First-principles data

adsorbed Cu monomer on ML 1T-PtS2
functional: PBEsol
remark: the same calculation in r2SCAN+rVV10 missed its lab check on metal adatoms
adatom adsorption energy, E_ads = E(slab+atom) − E(slab) − E(atom): -2.267 eV